DFT results

According to MACE-MPA-0 (machine-learned potential), neutral O_{i} in ScTaC2 (R-3m, No. 166) (28-atom supercell, referenced to the pure elements) has a formation energy E_f of -0.18 eV. At the PBE level, the (11-20) facet of In2PSb (R3m, No. 160) (t_film = 4.4 Å) shows a valence band maximum below the vacuum level of 5.09 eV. At the AM05 level, KFe2As2 (I4/mmm) shows a net magnetization of 0.29 μB/atom. According to PBE0@PBE, InGaCdO4 (R3m, No. 160) has a calculated VBM–CBM gap of 2.90 eV. At the LAK level, neutral Te_{Se} in Cd2SeTe (P3m1, No. 156) (36-atom supercell, referenced to the pure elements) (remark: doubtful: it includes the strain energy of another functional's geometry) shows a formation energy E_f of 0.48 eV. According to PET-MAD-S 1.6 (machine-learned potential), the (11-20) facet of Nb2C (P-3m1, No. 164) (t_film = 7.8 Å) has a surface energy σ of 3.29 J m-2. According to mBJ, Sn3SiO8 (C2, No. 5) has a me* of 0.39 m₀. At the PBE level, Ga_{Ni} in NiWO4 (P2/c, No. 13) (substituted fraction x = 1/4) shows a ΔE_sub of -1.85 eV. At the PBEsol level, a (010) film of TaMo (~9 Å thick ({110} of the parent cubic lattice), outermost Ta replaced by Nb) shows an E_vac − EF of 4.62 eV. According to PBE, the (11-20) facet of ZrSiC2 (R3m, No. 160) (t_film = 6.6 Å) has a valence band maximum below the vacuum level of 3.58 eV. At the PBE level, Zr_{Hf} in TiHfNbC3 (P3m1, No. 156) (11.1% Zr doping) shows an a-axis lattice constant of 3.181 Å, a unit cell dimension c of 7.767 Å, a mean dopant–neighbour distance over the 6 closest atoms of 2.302 Å and a relative variation of the volume per atom of 0.137 %. At the PBEsol level, Sn5SiGe6 (P3m1, No. 156) shows a calculated electronic gap between occupied and empty levels of 0.000 eV. At the PBE0@PBE level, the (11-20) facet of BaSb2O6 (P-31m, No. 162) (t_film = 10.8 Å) shows a calculated VBM–CBM gap of 4.63 eV. At the SevenNet-l3i5 (machine-learned potential) level, Sb substituting for Ge in GeSi7 (R3) (1 in 4) shows a ΔE_sub of 0.31 eV. At the revTPSS level, a neutral Ge vacancy in Mg2SnGeO6 (R3) (40-atom cell, from the pure elements) (remark: doubtful: it includes the strain energy of another functional's geometry) shows a formation energy E_f of 11.31 eV. At the PBE level, TiNbO4 (I-4m2, No. 119) shows a highest spin magnetic moment among all atomic sites of 0.452 Bohr magnetons.